Simulation summary

When a neutral Zn-site vacancy (V$_{\mathrm{Zn}}$) (5-fold site) in ThZn$_{4}$ [I4/mmm, tetragonal] (25-atom simulation cell, -1.5% equibiaxial strain parallel to (001)) is calculated with PBEsol, the mean radial displacement of the defect's first coordination shell (positive outward) is -0.251 angstrom and the largest atomic shift in the host crystal is 0.355 angstrom. We ran r2SCAN+D3(BJ)-ATM on MgBe$_{2}$As$_{2}$ [P$\bar{3}$m1, trigonal] and found that its calculated largest gap near E$_{F}$ is 0.846 eV and its calculated E$_{gap}$ (HOMO-LUMO) is 0.846 eV. We ran PBEsol on Na$_{2}$TaNbO$_{6}$ [R3, rhombohedral] and found that its ΔH$_{f}$ is -2.7 eV per atom. We ran PBE on rock-salt titanium mononitride(001) surface (4.2 Å thick film) and found that its average DOS within approximately ±0.2 eV of the Fermi level is 0.562 states/eV per atom. We ran PBE on ScAg$_{2}$ [I4/mmm, tetragonal] and found that its average DOS within approximately ±0.2 eV of the Fermi level is 0.425 states/eV per atom and its ⟨v$_{F}$⟩ is 4.954 10⁵ m/s. When a neutral Y-site vacancy (V$_{\mathrm{Y}}$) in LiYCu$_{4}$ [F$\bar{4}$3m, cubic] (24-atom host supercell) is calculated with PBEsol, the mean radial displacement of the defect's first coordination shell (positive outward) is -0.088 angstrom and the largest atomic shift in the host crystal is 0.390 angstrom. We ran PBEsol on α-lithium metaaluminate(11$\bar{2}$0) surface (14.0 Å thick film) and found that its mean nearest-neighbour (NN) spacing is 1.907 angstrom, its slab thickness between the outermost nuclei is 12.63 angstrom and its closest atom–atom distance is 1.764 angstrom. We ran MACE-MPA-0 (machine-learned potential) on BaSrH3NO6 [P-6] and found that its ΔH$_{f}$ is -1.7 eV per atom. We ran HSEsol on vacancy-ordered double perovskite rubidium hexachloropalladate(111) surface [Fm$\bar{3}$m, cubic] (11.4 Å thick film) and found that its ionization potential (IP) is 7.7 eV. We ran r2SCAN on Al$_{3}$Sn(100) surface [I4/mmm, tetragonal] (4.3 Å thick film) and found that its work function is 4.5 eV. When rhodium ditelluride [Pnnm, orthorhombic] is calculated with PBE, the average DOS within approximately ±0.2 eV of the Fermi level is 0.729 states/eV per atom. We ran LDA on As incorporated on the Se sublattice (As$_{\mathrm{Se}}$) (site 4 of 8) in a sheet of SnGeSb$_{4}$Se$_{8}$ (12.5% As doping) (remark: doubtful) and found that its work function is 5.5 eV.